DFT results

## the gas-phase dissociative ionization e⁻ + MoCp2Me2 → MoCp2Me⁺ + CH3 + 2 e⁻
r2SCAN-D4//ωB97X-D3(BJ) results
remark: not checked against measurements; a ground state's spin is unsure
0 K thermochemical threshold energy: 7.46 eV

## the gas-phase dissociative electron attachment e⁻ + TaCl4(OSiH3) → TaCl3(OSiH3)⁻ + Cl
r2SCAN-D4//ωB97X-D3(BJ) results
remark: not checked against measurements
0 K thermochemical threshold energy: 2.41 eV

## gas-phase dissociative ionization e⁻ + B(CH2tBu)Cl2 → BCl2 + CH2tBu⁺ (rearranged) + 2 e⁻
B2GP-PLYP-D3(BJ)//ωB97X-D3(BJ) results
remark: not checked against measurements
0 K thermochemical threshold energy: 10.79 eV

## electron-impact ion-pair formation from gas-phase HfCl₃ giving HfCl₂⁺ and Cl⁻
r2SCAN-D4//ωB97X-D3(BJ) results
remark: not checked against measurements
0 K thermochemical threshold energy: 9.19 eV

## gas-phase dissociative electron attachment e⁻ + nOctSH → CH2CH2CH2CH2CH2CH2SH + C2H5⁻, parent molecule: 1-octanethiol
B2GP-PLYP-D3(BJ)//ωB97X-D3(BJ) results
remark: not checked against measurements
0 K thermochemical threshold energy: 3.98 eV

## dissociative ionization of gaseous TiF(NH₃) into Ti(NH₃) + F⁺ + 2 e⁻ by electron impact
B2GP-PLYP-D3(BJ)//ωB97X-D3(BJ) results
remark: not checked against measurements; a ground state's spin is unsure
0 K thermochemical threshold energy: 23.41 eV

## the gas-phase dissociative ionization e⁻ + C2F3I → C2F3 + I⁺ + 2 e⁻, parent molecule: trifluoroiodoethylene
CCSD(T)//ωB97X-D3(BJ) results
0 K thermochemical threshold energy: 13.12 eV

## gas-phase dissociative attachment (e + Nb(OH)₄ → OH⁻ + Nb(OH)₃)
ωB97M-V//ωB97X-D3(BJ) results
remark: not checked against measurements; a ground state's spin is unsure
0 K thermochemical threshold energy: 2.69 eV